First-principles data

Rh(acac)(cod) adsorbed on Rh(211) (acac: acetylacetonate, cod: 1,5-cyclooctadiene) was studied in r2SCAN+rVV10//rev-vdW-DF2 (remark: the same calculation in rev-vdW-DF2 missed its lab check; the slab's lower magnetic state isn't used), where its adsorption energy (negative values indicate binding) equals -4.26 eV.
The Nb_Zr defect in m-ZrO2 (net spin 0 μB at charge +1 and 1 μB at charge 0) was studied in HISS (remark: such values missed their lab check), where its vertical transition energy for radiative electron capture, initial charge state +1 equals 0.94 eV and its vertical defect-to-conduction-band transition energy, initial charge 0 equals 2.95 eV.
gaseous Mo(C4H6)(CO)4 (name: (butadiene)tetracarbonylmolybdenum) was studied in binary-encounter-Bethe (BEB) theory on G0W0 levels//ωB97X-D3(BJ) (remark: not checked against measurements), where its total electron-impact ionization cross section at 50 eV equals 26.6 Å², its total electron-impact ionization cross section at 70 eV equals 28.6 Å², its total electron-impact ionization cross section at 100 eV equals 28.3 Å², its total electron-impact ionization cross section at 200 eV equals 23.1 Å², its total electron-impact ionization cross section at 500 eV equals 13.9 Å² and its total electron-impact ionization cross section at 1000 eV equals 8.50 Å².
Within r2SCAN meta-GGA, an O atom (bonded to 1 In and 2 Ga; 3.36 Å from the defect) at interstitial H (charge -1; as a hydroxyl; nearest metals Ga at 2.3 Å, Ga at 2.8 Å, Ga at 2.8 Å, Ga at 2.8 Å and Ga at 3.2 Å) in amorphous In-Ga oxide (In:Ga = 1:5) (remark: not checked against measurements; a learned potential made the glass; the structure isn't a minimum in HSE06; metals trap two of the electrons, and in HSE06 such forms are almost never as stable as charge +1; without the cell's charged background, about 0.2 eV higher per unit of positive charge; with the core hole its sign may differ) is found to have an initial-state O 1s core-level shift (CLS) from the mean O binding energy in the defect-free film of 0.07 eV and an initial-state oxygen 1s core-electron binding energy minus that of the same atom without the defect of -0.03 eV.